DFT results

Crystal	Space group	Case	Theory	Remark	Result
MoAl	P4/nmm, #129	-	PBEsol+DMFT	-	long-time d-shell moment in the paramagnet (maximum over sites) 0.065 Bohr magnetons; instantaneous d-shell moment (maximum over sites) 1.738 Bohr magnetons; quasiparticle mass enhancement factor m*/m$_{b}$ 1.082
MnCo$_{2}$Al	P4/mmm, #123	$\mathrm{v_{Co}}$ (q = 0), 32-atom simulation cell, with respect to the elemental phases	r2SCAN+rVV10	doubtful: it includes the strain energy of another functional's geometry	defect formation energy 2.1 eV